[DFT (PBEsol)] Ni2 Ta1 Te3, substitutional cobalt on the nickel site (9-fold site) in a sheet, 1 in 12 (remark: doubtful: the result may have an error that comes from the set-up or the analysis): work function Φ = 4.6 eV